Simulation summary

* Fm-3m CaF2(110) on R-3c PrAlO3(10-14): r2SCAN+rVV10 work of separation 1.06 J/m², shortest distance across 2.25 Å, interface dipole -1.90 eV
* Pm-3m LaMg(100) on P-4m2 InGaSb2(001) [zincblende (100)]: r2SCAN+rVV10 (remark: this method failed a lab check: work of separation) work of separation 2.36 J/m²
* Mo2N/Si(111): DFT (r2SCAN) interface energy 0.83 J/m²
* zinc substituted for germanium or silicon at the interface of Ge grown on Si(110), 1.59×10¹⁴ cm⁻²: hybrid DFT (HSE06) segregation energy (from the interior of Si) -0.92 eV, segregation energy (from the interior of Ge) 0.10 eV, partition energy (inside Ge less inside Si) -1.02 eV
* monoclinic Cu2GeS3(010)/t-HfO2(100): r2SCAN+rVV10 work of separation 1.25 J/m², shortest distance across 1.84 Å, interface dipole 2.65 eV
* Pnma Ni2Si(101) on R-3 CaSnO3(10-14): r2SCAN+rVV10 with HSE06 band edges (remark: this method failed a lab check: a barrier's change between two metals on one substrate) electron barrier 0.94 eV, hole barrier 3.86 eV
* Ag(001) in contact with polar orthorhombic hafnia-type ZrO2(210): r2SCAN+rVV10 spacing 2.00 Å
* monolayer h-BN on Pd(111): r2SCAN+rVV10 unrelaxed work of separation 0.556 J/m², spacing 2.988 Å, work function of the contact 5.303 eV, change of vacuum level on adding the sheet -0.989 eV
* orthorhombic AlGaN2(100) [wurtzite (11-20)]/M'-type GdTaO4(001): r2SCAN+rVV10 work of separation 3.13 J/m², shortest distance across 1.78 Å, interface dipole -0.58 eV
* trigonal Se(10-10)/monoclinic In2Ge2O7(010): r2SCAN+rVV10 work of separation 0.58 J/m², shortest distance across 2.54 Å, interface dipole -0.96 eV
* Bi/ZnO(10-10): DFT (r2SCAN) interface energy 0.96 J/m²
* YS/ZnO(000-1): DFT (r2SCAN) interface energy -2.76 J/m²